DFT results

| Crystal | Space group | System | Theory | Result |
|---|---|---|---|---|
| K2CuAs | #63 | -1.5% biaxial strain in the (001) plane | PBE | volume per atom 28.4 Å^3/atom |
| Y2MnSe4 | #227 | on the lattice of Y2ZnSe4 | PBE | calculated electronic band gap 0.56 eV |